Simulation summary

According to DFT-r2SCAN, Sc5O2 (C2/c) has a ρ_calc of 3.65 g/cm³, a decomposition energy ΔEd (compound minus competing phases) of 49 meV per atom, a cohesive energy of 5.47 eV/atom and a density of states at the Fermi energy of 0.17 per eV per atom.
According to DFT-r2SCAN, CaGe6N8 (Imm2) has a ρ_calc of 4.78 g/cm³, a decomposition energy ΔEd (compound minus competing phases) of 44 meV per atom and a cohesive energy of 4.53 eV/atom.
Experimentally, SnS (Pnma) has a cohesive energy of 682 kJ/mol (heats of formation). Experimentally, SnS (orthorhombic, Pnma) has a density of 5.08 g/cm³. At the DFT-r2SCAN level, rock-salt SnS (Fm-3m) shows a ρ_calc of 5.10 g/cm³, a cohesive energy of 3.50 eV/atom and a density of states at the Fermi energy of 0.013 per eV per atom.
According to DFT-r2SCAN, ZnTiNb2O8 (C2/c) has a ρ_calc of 5.35 g/cm³ and a cohesive energy of 6.29 eV/atom.
At the DFT-r2SCAN level, BaCd (Pm-3m) shows a ρ_calc of 5.45 g/cm³, a decomposition energy ΔEd (compound minus competing phases) of -24 meV per atom, a cohesive energy of 1.90 eV/atom and a density of states at the Fermi energy of 0.71 per eV per atom.
According to DFT-r2SCAN, RaNb2O6 (C2221) has a ρ_calc of 6.59 g/cm³, a decomposition energy ΔEd (compound minus competing phases) of -71 meV per atom and a cohesive energy of 6.57 eV/atom.
At the DFT-r2SCAN level, MnFeGa (P4/nmm) shows a ρ_calc of 7.50 g/cm³, a decomposition energy ΔEd (compound minus competing phases) of 57 meV per atom, a cohesive energy of 3.69 eV/atom and a density of states at the Fermi energy of 0.35 per eV per atom.
At the DFT-r2SCAN level, Y4In2N (I4/mmm) shows a ρ_calc of 5.59 g/cm³, a decomposition energy ΔEd (compound minus competing phases) of 93 meV per atom, a cohesive energy of 4.65 eV/atom and a density of states at the Fermi energy of 0.46 per eV per atom.
According to r²SCAN+rVV10, Sc7As3Te6 (C2/m) has a ρ_calc of 5.23 g/cm³, a decomposition energy ΔEd (compound minus competing phases) of 16 meV per atom, a cohesive energy of 4.85 eV/atom and a density of states at the Fermi energy of 0.11 per eV per atom.
At the r²SCAN+rVV10 level, Bi3Te2S2 (C2/m) shows a ρ_calc of 6.99 g/cm³, a decomposition energy ΔEd (compound minus competing phases) of 146 meV per atom, a cohesive energy of 2.89 eV/atom and a density of states at the Fermi energy of 0.44 per eV per atom.
According to DFT-r2SCAN, DyMn2Si2 (I4/mmm) has a ρ_calc of 6.94 g/cm³, a decomposition energy ΔEd (compound minus competing phases) of -55 meV per atom and a density of states at the Fermi energy of 0.38 per eV per atom.
According to r²SCAN+rVV10, Sc3Si5 (P-62m) has a ρ_calc of 3.44 g/cm³, a decomposition energy ΔEd (compound minus competing phases) of 15 meV per atom, a cohesive energy of 5.24 eV/atom and a density of states at the Fermi energy of 0.40 per eV per atom.
At the r²SCAN+D4 level, Bi4Te2Se (P-3m1) shows a ρ_calc of 7.15 g/cm³, a decomposition energy ΔEd (compound minus competing phases) of 47 meV per atom and a density of states at the Fermi energy of 0.01 per eV per atom.
At the DFT-PBEsol level, L12 YPt3 (Pm-3m) shows a ρ_calc of 16.70 g/cm³, a decomposition energy ΔEd (compound minus competing phases) of -83 meV per atom and a density of states at the Fermi energy of 0.77 per eV per atom.
In experiments on BaPo (Fm-3m), the density is 6.3 g/cm³ (halite type). At the r²SCAN+rVV10 level, BaPo (Fm-3m) shows a ρ_calc of 6.30 g/cm³, a decomposition energy ΔEd (compound minus competing phases) of -278 meV per atom and a cohesive energy of 4.20 eV/atom.
In the lab, In2Si2O7 (C2/m) shows a density of 5112 kg/m³, or 5.112 g/cm³. According to DFT-r2SCAN, indium disilicate (C2/m) has a ρ_calc of 5.01 g/cm³, a decomposition energy ΔEd (compound minus competing phases) of -22 meV per atom and a cohesive energy of 5.60 eV/atom.
At the HSEsol level, SmAgO2 (R-3m) shows a ρ_calc of 6.97 g/cm³ and a decomposition energy ΔEd (compound minus competing phases) of 12 meV per atom.
At the DFT-r2SCAN level, TiTaMo (I4mm) shows a ρ_calc of 10.75 g/cm³, a decomposition energy ΔEd (compound minus competing phases) of 65 meV per atom, a cohesive energy of 6.16 eV/atom and a density of states at the Fermi energy of 1.36 per eV per atom.
At the DFT-PBEsol level, Sc4C2As (Cmcm) shows a ρ_calc of 4.23 g/cm³, a decomposition energy ΔEd (compound minus competing phases) of -11 meV per atom and a density of states at the Fermi energy of 0.39 per eV per atom.
At the DFT-r2SCAN level, Sc4CoPd3 (Im-3m) shows a ρ_calc of 6.64 g/cm³, a decomposition energy ΔEd (compound minus competing phases) of 18 meV per atom, a cohesive energy of 4.89 eV/atom and a density of states at the Fermi energy of 0.50 per eV per atom.
At the DFT-PBEsol level, SrRh2P2 (I4/mmm) shows a ρ_calc of 6.62 g/cm³, a decomposition energy ΔEd (compound minus competing phases) of 40 meV per atom and a density of states at the Fermi energy of 0.54 per eV per atom.
At the DFT-PBEsol level, Sc3Mo4 (I4/mmm) shows a ρ_calc of 6.80 g/cm³, a decomposition energy ΔEd (compound minus competing phases) of 14 meV per atom and a density of states at the Fermi energy of 0.92 per eV per atom.
According to DFT-r2SCAN, Ca3Bi4 (Cmcm) has a ρ_calc of 6.98 g/cm³, a decomposition energy ΔEd (compound minus competing phases) of 54 meV per atom, a cohesive energy of 2.95 eV/atom and a density of states at the Fermi energy of 0.38 per eV per atom.
According to DFT-r2SCAN, Hg2Tl6Sb (P-62m) has a ρ_calc of 10.52 g/cm³, a decomposition energy ΔEd (compound minus competing phases) of 9 meV per atom, a cohesive energy of 1.80 eV/atom and a density of states at the Fermi energy of 0.26 per eV per atom.
At the DFT-r2SCAN level, Nb2Mn3Al (P63/mmc) shows a ρ_calc of 7.07 g/cm³, a decomposition energy ΔEd (compound minus competing phases) of -16 meV per atom, a cohesive energy of 4.55 eV/atom and a density of states at the Fermi energy of 0.57 per eV per atom.
At the DFT-r2SCAN level, Ba2TiS4 (Pnma) shows a ρ_calc of 3.83 g/cm³, a decomposition energy ΔEd (compound minus competing phases) of -15 meV per atom and a cohesive energy of 5.06 eV/atom.
Measurements on ZnGa2S4 (thiogallate, I-4) find a density of 3.8 g/cm³. According to DFT-r2SCAN, zinc thiogallate (P-42m) has a ρ_calc of 3.81 g/cm³, a decomposition energy ΔEd (compound minus competing phases) of 9 meV per atom and a cohesive energy of 3.59 eV/atom.
According to r²SCAN+U, YCrTeO6 (P-31c) has a ρ_calc of 5.48 g/cm³ and a decomposition energy ΔEd (compound minus competing phases) of -15 meV per atom.
According to DFT-r2SCAN, Ti6CSe2 (C2/m) has a ρ_calc of 5.69 g/cm³, a decomposition energy ΔEd (compound minus competing phases) of 13 meV per atom, a cohesive energy of 5.40 eV/atom and a density of states at the Fermi energy of 0.65 per eV per atom.
At the DFT-r2SCAN level, KNaLaTaO5 (P4/nmm) shows a ρ_calc of 5.51 g/cm³, a decomposition energy ΔEd (compound minus competing phases) of -22 meV per atom and a cohesive energy of 6.11 eV/atom.
According to DFT-r2SCAN, K3Au3Sb2 (R-3m) has a ρ_calc of 6.46 g/cm³, a decomposition energy ΔEd (compound minus competing phases) of -29 meV per atom and a cohesive energy of 2.79 eV/atom.
At the DFT-r2SCAN level, Sr7Pd5 (C2/m) shows a ρ_calc of 4.93 g/cm³, a decomposition energy ΔEd (compound minus competing phases) of 81 meV per atom, a cohesive energy of 3.22 eV/atom and a density of states at the Fermi energy of 0.45 per eV per atom.